Computed values

1. amorphous Si<sub>3</sub>N<sub>4</sub> with NH<sub>2</sub> and NH surface densities of 4.3 and 4.3 nm⁻², etch step (*N)2(*NH)SiF + HF(g) + NH3(g) → (*N)(*NH)SiF2 + *NH + NH3(g) (HF breaking the Si-N back bond (to *N), with NH3 as the proton's relay), at the Si that starts bonded to F at 1.61, N at 1.70, N at 1.78 and N at 1.82 Å, whose 1.78 Å bond breaks, 1.16 nm² cell: HSE06-D3(BJ)//r2SCAN+rVV10 (remark: not checked against measurements; a better way to the gas may need less; its edge-sharing tetrahedra may be unusually reactive; one patch of a glass that a learned potential made; one site of one small amorphous model; other bonds change too; the surface is metastable, as it has a lower form) desorption energy E<sub>des</sub> of the volatile product 0.25 eV
2. F-terminated rutile TiO<sub>2</sub>(110) with terminal and bridging fluorine densities of 5.2 and 5.2 nm⁻², respectively, etch step *TiF + *O + HF(g) + H2O(g) → *TiF-F + *O-H + H2O(g) (HF splitting its H-F bond over TiF and O, with H2O as the proton's relay), 1.15 nm² cell: rev-vdW-DF2//r2SCAN+rVV10 (remark: not checked against measurements; a better way to the gas may need less; sensitive to the slab's thickness; the product is barely a minimum; the surface is metastable, as it has a lower form) ΔE<sub>des</sub> of the gaseous product 0.61 eV
3. α-cristobalite SiO<sub>2</sub>(101) slab terminated by 4.9 single Si–OH groups per nm² of surface, etch step (*O)3SiF + HF(g) + H2O(g) → (*O)2SiF2 + *OH + H2O(g) (HF breaking the Si-O back bond, with H2O as the proton's relay; biaxially strained by -2%), 1.57 nm² cell: HSE06-D3(BJ)//r2SCAN+rVV10 with a CCSD(T) cluster correction (remark: not checked against measurements; a better way to the gas may need less) desorption energy E<sub>des</sub> of the volatile product 0.67 eV
4. (11-20) facet of α-AlF<sub>3</sub>, ligand transfer F* + Hhfac → hfac* + HF, which hands hfac to a top Al atom (originally bonded to 5 F), 1.39 nm² cell: ωB97M-V//r2SCAN+rVV10 (remark: not checked against measurements; includes a rearrangement after desorption) ΔE<sub>des</sub> of the gaseous product -0.46 eV
5. RuAl(110) with 1.0 F per nm² on its terrace, etch step *RuF + *F → RuF2(g) (the Ru is an adatom, and takes F from the terrace), 1.00 nm² cell: r2SCAN+rVV10 (remark: not checked against measurements; r2SCAN+rVV10's magnetism here may be an artefact; the open-shell product is less sure; the product is barely a minimum) ΔE<sub>des</sub> of the gaseous product 3.51 eV
6. monoclinic HfO<sub>2</sub>(-111), hydroxylated with 2.3 nm⁻² terminal OH, 2.3 nm⁻² bridging OH and 2.3 nm⁻² H<sub>2</sub>O, reaction O-H* + Zr(NMe2)4 → O-Zr(NMe2)3* + HNMe2 (first ligand exchange), 1.31 nm² cell: ωB97M-V//r2SCAN+rVV10 (remark: not checked against measurements; includes a rearrangement after desorption; other bonds change too) energy of desorption of the gaseous product -0.19 eV
7. bare GaAs(110), etch step *AsH2 + *AsH → *As + AsH3(g) (AsH3 forming from AsH2 and a neighbouring AsH; once the site has reacted with 3 HCl), 1.35 nm² cell: rev-vdW-DF2//r2SCAN+rVV10 (remark: not checked against measurements; a better way to the gas may need less; the product's form varies between like surfaces) desorption energy E<sub>des</sub> of the volatile product 0.63 eV
8. AlN(10-10) with all top-layer Al and N atoms singly terminated by OH and H, respectively, etch step *Al + *NH2 + HCl(g) → *Al-Cl + NH3(g) (HCl turning NH2 into NH3; once the site has reacted with 1 HCl), 0.93 nm² cell: RPBE//r2SCAN+rVV10 (remark: not checked against measurements; a better way to the gas may need less; includes a rearrangement after desorption; includes the relief of any strain from the step before; other bonds change too; the surface is metastable, as it has a lower form) desorption energy E<sub>des</sub> of the volatile product -0.15 eV
9. hydroxylated bixbyite Y<sub>2</sub>O<sub>3</sub>(111) (3.1 bridging OH nm⁻²), reaction O-H* + O-Y(C5H5)2* → (O)2Y(C5H5)* + CpH (later ligand exchange; following O-H* + YCp3 → O-Y(C5H5)2* + CpH; the grafted Y is bonded to one O and one OH of the surface), 1.94 nm² cell: RPBE//r2SCAN+rVV10 (remark: not checked against measurements; includes a rearrangement after desorption) energy of desorption of the gaseous product -1.03 eV